Calculated properties

[r²SCAN] P→Ni substitution (P in place of Ni) at the Σ3 (111)[1-10] symmetric tilt GB in CsCl-structure NiAl, most stable site, one solute atom per 0.57 nm²: shortest P-Ni distance from the solute = 2.13 Å, shortest P-Al distance from the solute = 2.50 Å, Bader charge of the P solute = -1.81 e, Voronoi volume of the P solute = 13.0 Å³